Simulation summary

tetragonal Pt2Si(101)/cubic TbHg(111); r²SCAN+rVV10; work of separation W_sep 3.24 J/m²; shortest interatomic distance across the interface 2.59 Å; ΔΦ (film relative to the substrate) 2.10 eV
thortveitite-type In2Si2O7(110)/cubic PbTiO3(100) heterointerface; r²SCAN+rVV10 with HSE06 band edges; valence band step from the substrate to the film -2.24 eV; conduction band step from the substrate to the film -0.166 eV
hexagonal SrAs(10-10)/cubic BaSnO3(100); r²SCAN+rVV10; work of separation W_sep 2.05 J/m²; shortest interatomic distance across the interface 2.45 Å; interfacial dipole energy -0.942 eV
Ag(001) on HfO2(110) (polar orthorhombic hafnia structure); r²SCAN+rVV10; metal–substrate distance 2.27 Å